First-principles data

DFT-LDA predicts that the (001) surface plane of tetragonal ZnTl2F4 (I4/mmm) (20.7 Å thick film) has an E_vac − E_CBM of 2.8 eV.